thermal ALD of CuAl2 on Al-terminated θ-CuAl2(001) from Cu(hfac)(cod), then AlCl3, then H2 (doses: 10 Pa for 2 s then 100 Pa for 10 s then 100 Pa for 10 s, with 5 s purges, cod: 1,5-cyclooctadiene, hfac: hexafluoroacetylacetonate) was studied in a mean-field microkinetic model on optB88-vdW//rev-vdW-DF2 (worse than guessing on published processes) (remark: this model missed its lab check; the precursor already loosens a ligand as it lands; the model has no sink for the precursor's carbon, so any that stays limits growth; saturation is unsure, as dense layers rebuild the surface; no growth of CuAl2; that may be false, as this functional puts deposition too far uphill), where its net Al growth per cycle (400 °C) equals 0.00 atoms/nm² and its net Cu growth per cycle (400 °C) equals 0.00 atoms/nm².
The band of the O-H stretch of hydrogen-bonded OH bonded to Si (one mode per cell) at the reacting site before the step O-HfCl3* + H2S → O-HfCl2(SH)* + HCl (earlier: HfCl4 binds at O-H and loses Cl as HCl) on hydroxylated α-cristobalite SiO2(101) (single silanols, 4.9 OH/nm²) (supercell cross-section 1.6 nm²) was studied in GGA-PBEsol (remark: not checked against measurements), where its infrared intensity (per cell, field normal to the surface) equals 140 km/mol.
A Mn–S defect pair (Mn_Ga–S_N) in wurtzite GaN (charge 0, spin 5/2, about Cs symmetry, nucleus: Ga with 4 N at 1.90 to 1.96 Å, 3.22 Å from the atom with the most spin, mean of 2 alike) was studied in r2SCAN on HSE06 geometries (remark: the isotropic part lacks core polarization; in a test radical the isotropic part was over 25% off the all-electron value), where its isotropic ⁶⁹Ga hyperfine coupling a equals 14.6 MHz and its axial ⁶⁹Ga hyperfine coupling b (A∥ = a + 2b) equals 0.71 MHz.
The band of the rock of CH3 bonded to C (mixed with the skeletal bend at N bonded to two C and Hf; skeletal bend at Hf bonded to Ge and three N; the 3rd highest in wavenumber of 3 such; 2 modes per cell) at the reacting site after the step Ge-H* + Hf(NEtMe)4 → Ge-Hf(NEtMe)3* + HNEtMe on H-saturated Ge(100)-2×1 (two H per dimer, one on each Ge) (supercell cross-section 1.3 nm²) was studied in rev-vdW-DF2 (remark: not checked against measurements; the product may have lower forms), where its infrared intensity (per cell, field normal to the surface) equals 1.3 km/mol.
Within RPBE//rev-vdW-DF2, the reaction Co(tmeda)Cl2* → Co(tmeda)Cl* + Cl* on Si-terminated CoSi2(111) precovered with 6.1 Co per nm² (1.49 nm² cell, tmeda: tetramethylethylenediamine) (remark: the saddle has no imaginary mode on a rigid slab; the clean surface was searched harder than the layer; the clean surface's value is doubtful; it binds differently on the clean surface) is found to have an energy of the transition state less that on the clean surface, both relative to the gas of -0.22 eV.
Within GGA-PBEsol, a 6-atom Mg cluster on monolayer 1T-HfS2 (unreacted with the surface) (remark: the same calculation in r2SCAN+rVV10 missed its lab check; the flat form isn't level) is found to have an energy of the heaped or upright form less the flat-lying form of -0.61 eV.
Within HSE06 on r2SCAN geometries, heavily tellurium-doped AlP (F-43m, 1.5×10²¹ dopant atoms/cm³ on 6.25% of the phosphorus sites) (neutral dopants on a regular lattice, r2SCAN cell of the dopant-free crystal, SOC off) (remark: not checked against measurements) is found to have a shift on doping of the lowest level into which the conduction band edge splits of -0.470 eV, a spectral weight of the lowest level into which the conduction band edge splits of 33 %, a shift on doping of the second-lowest level into which the conduction band edge splits of 0.006 eV and a spectral weight of the second-lowest level into which the conduction band edge splits of 66 %.
Cr incorporated on the Si sublattice (Cr_Si) in TiSi2 in Fddd, no. 70 was studied in r²SCAN, where its Bader charge of Cr equals 0.28 e, its magnetic moment of Cr equals 2.67 μB, its relaxation volume equals 3.8 Å³, its shortest Cr-Si distance equals 2.54 Å and its shortest Cr-Ti distance equals 2.60 Å.
Ce on Al's site in MgAl2O4 spinel in Fd-3m was studied in r2SCAN with HSE06 band edges (remark: less sure for a partly filled d or f shell; the host's gap may be too narrow; not checked against measurements), where its transition level above valence band (+1/0) equals 4.18 eV and its transition level below conduction band (+1/0) equals 3.00 eV.
Within HSE, Mo incorporated on the Zn sublattice (Mo_Zn) in Zn2SnO4 in P4122, no. 91 (Wyckoff 4a site, 6-fold coordinated by O, mean neighbour distance 2.13 Å) is found to have a distance from the Mo atom to its nearest neighbour, O (charge +1) of 2.09 Å and a displacement of the Mo atom from the lattice site (charge +1) of 0.08 Å.
Within HSE06 on r2SCAN geometries, the recoil ejection of Cl from the surface of OH-covered amorphous HfO2 (6.7 nm⁻²) whose OH was then replaced by Cl at 1.7 nm⁻² (primary knock-on atom Cl, 2.32 Å deeper than the outermost atom, 2 Cl–Hf bonds to the slab, directed along the normal toward vacuum, 1.19 nm² cell, 0 K) (remark: not checked against measurements; a learned potential made the glass) is found to have a frozen-atom removal energy (to take neutral Cl far away with every atom frozen) of 5.65 eV.
Within r2SCAN + transition-state theory, H_i defect in amorphous In-Al oxide, cation ratio In:Al = 2:1 (site-averaged) (remark: a learned potential made the glass; not checked against measurements) is found to have a log10 of the lowest-barrier hop's rate per second (charge +1, the proton moves to another O, at 100 °C) of 4.1, a log10 of the lowest-barrier hop's rate per second (charge +1, the proton moves to another O, at 250 °C) of 6.5 and a log10 of the lowest-barrier hop's rate per second (charge +1, the proton moves to another O, at 400 °C) of 7.9.